{"formula": "H-saturated Si(110) (one H bonded to each top Si atom) after 6.4 H per nm² has been adsorbed", "case": "1.25 nm² cell", "xc": "r²SCAN+rVV10", "remark": "a rebuilt layer, which a real surface needn't reach; from a provisional projection", "mean ICOHP of the intact back bonds to Si before the modification (surface Si bonded to 1 H of the added atoms) [eV]": -5.54, "mean ICOHP of the intact back bonds to Si after the modification (surface Si bonded to 1 H of the added atoms) [eV]": -5.55}